Calculated properties

bixbyite yttrium oxide, In replacing Y (site 1 of 2), 1-in-16 replacement; HSE06 hybrid DFT; calculated widest gap near the Fermi level: 5.140 eV; calculated gap between filled and empty levels: 5.140 eV; vs experimental value: undoped Y2O3 (cubic, Ia-3): band gap = 5.6 eV